First-principles data

Within r2SCAN, a neutral Si vacancy (site 1 of 2) in SnGeSi2O8 in P2 (24-atom cell) is found to have a calculated widest DOS gap near the Fermi level E$_{F}$ of 3.126 eV and a calculated E$_{gap}$ (HOMO-LUMO) of 0.245 eV. The (10-11) surface of Mg4Au2In in R-3m (4.0 Å film) was studied in rev-vdW-DF2 (remark: doubtful), where its electronic DOS in a window of about ±0.2 eV centered on the Fermi energy equals 0.480 states/eV per atom.